Computed values

r²SCAN+rVV10 run on β-NaFeO2-type LiInSe2 finished: energy required to release solid Se = 1.32 eV atom⁻¹, relative mass loss Δm/m_0 for the first Se removal step = 42.4 %
r²SCAN+rVV10 run on chalcopyrite AgAlSe2 finished: energy required to release solid Se = 0.74 eV atom⁻¹, relative mass loss Δm/m_0 for the first Se removal step = 13.5 %